InGaZnO4 (P2/m, #10), (N_O + Zn_Ga) complex, ordered cation arrangement, at the O site with 1 Ga and 3 In nearest neighbours, mean distance 2.15 Å, net magnetization 1 μB in charge state +3 and 2 μB in charge state +2, metastable structure in charge state +2 / DD-r²SCAN (remark: it has rearranged away from the named sites; an unsure charge correction; from an extrapolated curve; such barriers missed their lab check, and real ones can be far lower) / classical electron capture barrier at charge +3 from the configuration coordinate diagram: 0.02 eV / activation barrier for capture of an electron at charge +3, Marcus model: 0.04 eV / Marcus barrier for valence-band hole capture by the +2 charge state: 1.30 eV
CH3NC(CH3)NCH2(a) → CH3CNCH3(a) + CH2N(a) at the Al-terminated Ni2Al3(10-11) surface / RPBE//rev-vdW-DF2 (remark: a much lower path may exist) / intrinsic activation energy of the surface step, from the adsorbed reactant: 1.62 eV / E_a,app (from the gas-phase reactant): -1.31 eV
organosilica glass (SiCOH) with Si:CH3 = 3:1 (model composition Si30C10O55H30), reaction Si-CH3 + CH3OH → Si-OCH3 + CH4 of one molecule with one Si-CH3 bond, typical-bond average, N = 3 / r²SCAN on r²SCAN+rVV10 geometries (remark: barely checked against measurements; the glass is a bond-switching model; probably about 0.2 eV too low, to judge by coupled cluster on molecules) / E(TS) − E(free molecule) − E(empty glass): 1.87 eV / barrier to reaction from the molecule's energetically most favourable state beside the bond: 1.94 eV
amorphous In-Zn-O with In:Zn = 2:1, O atom (bonded to 3 In and 1 Zn; 3.94 Å from the defect) at an O vacancy (charge 0; the missing O was bonded to 3 In; nearest metals In at 1.6 Å, In at 2.0 Å, In at 2.4 Å, Zn at 3.1 Å and In at 3.5 Å) / r²SCAN (remark: not checked against measurements; a learned potential made the glass; with the core hole its sign may differ) / ΔE_B(O 1s, initial state) with respect to the pristine-film O average: 0.25 eV / change in the atom's initial-state O 1s binding energy on introducing the defect: 0.07 eV
*IrO(CH2CHCH2) → *Ir(CH2CHCH2) + *O over Ir(100) / rev-vdW-DF2 (remark: this method missed its lab check) / intrinsic activation energy of the surface step, from the adsorbed reactant: 0.71 eV
α-cristobalite SiO2(101) with 4.9 OCH3 per nm², etch step (*O)3Si(OCH3) + HF(g) + HF(g) → (*O)2SiF(OCH3) + *OH + HF(g) (HF breaking the Si-O back bond, with a second HF as the proton's relay), 1.63 nm² cell / transition-state theory on HSE06-D3(BJ)//r²SCAN+rVV10 with a CCSD(T) cluster correction (remark: r2SCAN+rVV10 missed its lab check on barriers) / common logarithm of the rate coefficient in s⁻¹ for crossing the barrier from the adsorbed state at 25 °C: -11.7 / common logarithm of the rate coefficient in s⁻¹ for crossing the barrier from the adsorbed state at 250 °C: -2.1 / common logarithm of the rate coefficient in s⁻¹ for crossing the barrier from the adsorbed state at 600 °C: 3.0
hydroxylated β-Ga2O3(010), with 5.8 terminal OH and 5.8 bridging OH per nm², Ga atom (in C2H6GaO; bonded to O and C, and to 2 O of the surface) of the adsorbed product of the step O-GaMe2* + N2O → O-GaMe(OMe)* + N2 (earlier: GaMe3 binds at O-H and loses Me as CH4), coverage 0.73 per nm² / r²SCAN ΔSCF on r²SCAN+rVV10 geometries (remark: its lab check passed, but had no case like this; the product may have lower forms) / Ga 2p3/2 CLS relative to the substrate component: 0.56 eV / Ga 2p3/2 BE shift from the substrate line (initial-state part only): 0.56 eV / final-state term of ΔE_B(Ga 2p3/2) relative to the substrate peak: 0.00 eV
SiH3CH3* → SiH2CH3* + H* on Si-terminated C54-TiSi2(111) with 15.4 F/nm² preadsorbed, 1.36 nm² surface supercell / rev-vdW-DF2 (remark: the layer has a lower arrangement that the search missed; the surface itself rearranges; counts from the reactant's rearranged layer; the top may be too high, as its layer is in a higher form than the reactant's; may include a further rebuilding of the surface) / Si-H bond length in the transition state (breaking bond): 1.95 Å / TS imaginary mode frequency with a frozen slab (absolute value): 203 cm^-1 / net adsorbate charge at the transition state from Bader analysis: -0.07 e / ZPE correction to the forward barrier: -0.02 eV
NiAl (Pm-3m), randomly placed In atoms on Al sites, 6.1 per 100 lattice sites, or 12% of the Al sites / GGA-PBEsol / minimum interatomic distance r_min for In-In pairs: 2.90 Å / smallest separation between any indium atom and its nearest aluminum neighbour: 2.85 Å / smallest separation between any indium atom and its nearest nickel neighbour: 2.51 Å / minimum interatomic distance r_min for Al-Al pairs: 2.78 Å / smallest separation between any aluminum atom and its nearest nickel neighbour: 2.38 Å / minimum interatomic distance r_min for Ni-Ni pairs: 2.63 Å
amorphous HfSiO4, reaction Hf-O + H2S → Hf-SH + H-O of one molecule with one Hf-O bond, at one 2.02 Å bond picked as typical, with the attacked Hf bonded to 6 O, and the leaving O to 3 Hf at angles of 113° and 147° to the bond / PBE0-D3(BJ) on r²SCAN+rVV10 geometries (remark: a learned potential made the glass; the attacked bond doesn't fully break) / theoretical E_LUMO − E_HOMO at Γ for the TS cell: 6.23 eV / theoretical E_g(Γ) of the product cell: 5.60 eV
anatase (TiO2), Mg_Ti defect, total magnetic moment 1 μB for q = +1 and 0 μB for q = 0 / DD-r²SCAN (remark: the same atoms are lower as another defect; the host itself traps this carrier about as well) / (0/+) charge transition level above the VBM: 1.02 eV / donor ionization energy (0/+): 2.95 eV
Zn-Hf co-doped h-BN-like AlN (8.33% Zn, 8.33% Hf of cation sites), constrained to be planar, Al40Zn4Hf4N48 SQS supercell, one configuration, coherent with wurtzite (0001) at +1% biaxial strain / r²SCAN+rVV10 (remark: not checked against measurements) / ΔE relative to the wurtzite film: 290.7 meV per formula unit